Calculated properties

| crystal | case | method | remark | I_IR per cell (E ⊥ surface) [km/mol] |
|---|---|---|---|---|
| α-quartz SiO2(10-10) with a vicinal silanol density of 7.6 nm⁻² | band of the Si-O stretch of OH bonded to Si (mixed with the motion of the slab's own bonds; the highest in wavenumber of 3 such; one mode per cell) at the reacting site after the step O-H* + HfCl4 → O-HfCl3* + HCl, 1.3 nm² surface cell | r2SCAN+rVV10 | not checked against measurements; the product may have lower forms | 89 |